Calculated properties

(100)-oriented S2SnSr surface (Pmn21), slab thickness = 6.2 Å
functional: SevenNet-l3i5 (machine-learned potential)
surface energy: 0.6 J/m²

Sr5S4Se (C2/m), (100) surface, 18.4 Å film
functional: HSEsol
remark: doubtful: it includes the strain energy of another functional's geometry
surface energy: 1.2 J/m²

(11-20)-oriented CaRh4Sn2Y surface (P-6m2), slab thickness = 6.7 Å
functional: HSE12
remark: doubtful: it includes the strain energy of another functional's geometry
surface energy: 1.4 J/m²

(100)-oriented Fe2NiPt surface (I4/mmm), slab thickness = 3.6 Å
functional: r2SCAN
surface energy: 2.3 J/m²

(11-20)-oriented Mo2NiRu3 surface (P3m1), slab thickness = 6.8 Å
functional: PET-OMat-S (machine-learned potential)
surface energy: 2.6 J/m²

(11-20)-oriented AsBa2GePd6 surface (R-3m), slab thickness = 10.0 Å
functional: r2SCAN
surface energy: 0.9 J/m²

Cs2TlMnCl6 (Fm-3m), (110) surface, 14.9 Å film
functional: r2SCAN+rVV10
remark: doubtful: it includes the strain energy of another functional's geometry
surface energy: 0.3 J/m²

ScPd7Ge2 (I4/mmm), (100) surface, 8.0 Å film
functional: HSE06
remark: doubtful: it includes the strain energy of another functional's geometry
surface energy: 1.4 J/m²

(11-20)-oriented AlGeO3 surface (P-31m), slab thickness = 7.3 Å
functional: r2SCAN
surface energy: 1.6 J/m²

(010)-oriented cobalt arsenic sulfide surface (Pmn21), slab thickness = 9.1 Å
functional: vdW-DF2
remark: doubtful: it includes the strain energy of another functional's geometry
surface energy: 1.2 J/m²

(110)-oriented As2SiSr surface (I-42d), slab thickness = 5.0 Å
functional: PBEsol
surface energy: 0.6 J/m²

(100)-oriented CHf2NZr2 surface (Cmmm), slab thickness = 15.1 Å
functional: HSE06
remark: doubtful: it includes the strain energy of another functional's geometry
surface energy: 2.2 J/m²